Calculated properties

Calculations on Zr2Fe in I4/mcm with MACE-MPA-0 (machine-learned potential) yield an energy of formation of -0.14 eV/atom. Calculations on Ti2GeO6 in C2, no. 5 with LAK (remark: doubtful: it includes the strain energy of another functional's geometry) yield an energy of formation of -2.76 eV/atom.